Simulation summary

- (10-10) La3AgGeSe7 surface in P63, No. 173: RPBE DFT (RPBE) adsorption energy for H* 0.66 eV
- wurtzite CdS in P63mc: RPBE (remark: relaxed again to a volume 8% larger than its try's) DFT (RPBE) adsorption energy for H* 1.29 eV
- Hg4CdS5 in P3m1, (11-20) surface: RPBE (remark: relaxed again to a volume 9% larger than its try's) DFT (RPBE) adsorption energy for H* 0.26 eV
- Tb2CuGe3 in Fmmm, (100) surface, slab: large: RPBE DFT (RPBE) adsorption energy for H* -0.96 eV
- (110) Ti3O5 surface in C2/m, No. 12: RPBE DFT (RPBE) adsorption energy for H* 0.468 eV
- (001) CuIn3Sb2Te2 surface in P-4m2, No. 115: RPBE DFT (RPBE) adsorption energy for H* 1.33 eV
- VW2MnB4 in Pmm2, (001) surface: RPBE DFT (RPBE) adsorption energy for H* -0.01 eV, DFT (RPBE) adsorption energy for N* -0.70 eV, RPBE adsorption energy of H relative to that of N 0.686 eV
- LaNi2GeSb in P4/nmm, No. 129: RPBE (remark: −0.12 eV on another face) DFT (RPBE) adsorption energy for H* -0.437 eV
- (001) Hg3BeS4 surface in I-42m, No. 121: RPBE (remark: relaxed again to a volume 8% larger than its try's) DFT (RPBE) adsorption energy for H* 0.53 eV
- (100) Ni2SiO4 spinel surface: RPBE DFT (RPBE) adsorption energy for H* -0.30 eV
- (001) ZrNb surface in P4/nmm, No. 129: RPBE DFT (RPBE) adsorption energy for H* -0.528 eV
- FeRhAs4 in P2/m, (110) surface: RPBE DFT (RPBE) adsorption energy for H* -0.04 eV, energy of adsorption of OH (GGA-RPBE) 0.26 eV, RPBE adsorption energy of H relative to that of OH -0.30 eV